First-principles data

| crystal | method | interfacial work of separation [J/m^2] | smallest cross-interface atomic separation [Å] | contact potential difference [eV] |
|---|---|---|---|---|
| Ag(111) deposited on VNi₃(112) | r²SCAN+rVV10 | 2.95 | 2.49 | -0.659 |